First-principles data

PBEsol gives a H(i)⁰ center in monoclinic Ga5AlN3P3 in Cm, no. 8 (36-atom cell) a density of states within about 0.4 eV of the Fermi level of 0.087 states/eV per atom.